a-InGaZnO₄ model prepared by cooling at 270 K/ps, In atom (bonded to 6 O at 2.09 to 2.19 Å), quenched sample no. 7, free of defects | HSE06 on r2SCAN geometries (remark: such values missed their lab check, which had only other elements; a learned potential made the glass; the sign means little, as η is near 1) | ¹¹⁵In quadrupolar coupling constant C_Q 148 MHz